{"formula": "amorphous InGaZnO4", "case": "O atom (bonded to 3 In; 3.15 Å from the defect) at an O vacancy holding one H (charge +1; as H on metal; the missing O was bonded to 3 In and 1 Zn; nearest metals Zn at 2.1 Å, In at 2.1 Å, In at 2.6 Å, In at 2.8 Å and Ga at 3.0 Å)", "xc": "r2SCAN meta-GGA", "remark": "such values missed their lab check; a learned potential made the glass; the structure isn't a minimum in HSE06", "¹⁷O QCC (C_Q) [MHz]": 5.72, "electric-field-gradient (EFG) asymmetry η": 0.12}